{"formula": "monoclinic AsSn3Te2", "sg": "C2/m, monoclinic", "case": "(001) face, 6.6 Å film", "xc": "r2SCAN", "surface energy γ [J/m2]": 0.3}
{"formula": "Ti5WZn2", "sg": "I4/mmm", "case": "(100) surface, 9.0 Å film", "xc": "BEEF-vdW", "DOS within ~0.2 eV of EF [states/eV per atom]": 1.529}
{"formula": "cubic HfMgPd2", "sg": "Fm-3m, cubic", "case": "titanium atom occupying a hafnium lattice site (Ti_Hf), 1 in 8", "xc": "PET-OMat-S (machine-learned potential)", "substitutional energy [eV]": 0.4}
{"formula": "tetragonal Al3InLa4O4", "sg": "I4mm, tetragonal", "xc": "MACE-MPA-0 (machine-learned potential)", "mean atomic volume [Å³ per atom]": 23}
{"formula": "trigonal Al23As8MgN16", "sg": "P3m1, trigonal", "xc": "HSE12s", "DOS within ~0.4 eV of EF [states/eV per atom]": 0.059}
{"formula": "trigonal HfNbPtS6", "sg": "P3m1, trigonal", "case": "neutral sulfur vacancy defect (Vac_S) (site 3 of 6), 36-atom cell, from the pure elements", "xc": "r2SCAN+D3(BJ)", "formation energy [eV]": 2.4}
{"formula": "In3GaPAs3", "sg": "P3m1", "case": "(11-20) surface, 10.5 Å film", "xc": "HSE06", "average nearest-neighbour interatomic distance [Å]": 2.525, "separation of the film's two opposite outermost atomic planes [Å]": 9.080, "minimum distance between any two atoms [Å]": 2.411}
{"formula": "tetragonal double perovskite Ba2HoO6Ta", "xc": "PBEsol", "largest single-site spin moment (m_max) [Bohr magnetons]": 3.838}
{"formula": "tetragonal Fe4P2Sc", "sg": "P4_2/mnm, tetragonal", "case": "platinum atom occupying an iron lattice site (Pt_Fe), 1 in 16", "xc": "r2SCAN", "unit-cell edge length a [Å]": 7.202, "length of lattice vector c [Å]": 3.568, "doped-site bond distance d_avg, averaged over the 9 nearest neighbours [Å]": 2.592, "volumetric strain based on volume per atom [%]": 1.130}
{"formula": "rhombohedral Ir4Ni", "sg": "R-3m, rhombohedral", "xc": "HSE06", "DOS within ~0.4 eV of EF [states/eV per atom]": 0.715}
{"formula": "Ag4SnSe5", "sg": "I4/m", "case": "(001) surface, 5.5 Å film", "xc": "HISS", "calculated band-gap energy [eV]": 0.0}
{"formula": "monoclinic KNaO2Tl2", "sg": "Cm, monoclinic", "case": "(010) face, 7.1 Å film", "xc": "HSE06", "calculated band-gap energy [eV]": 2.2}
{"formula": "In2GaAlSb4", "sg": "P-4m2", "case": "B substituting for Ga, 1 in 4", "xc": "HSE06", "calculated maximum gap around the Fermi energy [eV]": 0.568, "calculated HOMO-LUMO gap [eV]": 0.568}
{"formula": "orthorhombic Pd3Ta", "sg": "Pmmn, orthorhombic", "case": "(100) face, 4.5 Å film", "xc": "HISS", "E_vac − EF [eV]": 5.1}
{"formula": "cubic CuGaGe", "sg": "F-43m, cubic", "case": "(110) face, 10.2 Å film", "xc": "LDA", "E_vac − EF [eV]": 4.7}
{"formula": "orthorhombic Au5Pd2Zn", "sg": "Pbam, orthorhombic", "case": "neutral palladium vacancy defect (Vac_Pd), 32-atom cell, from the pure elements", "xc": "r2SCAN", "formation energy [eV]": 1.1}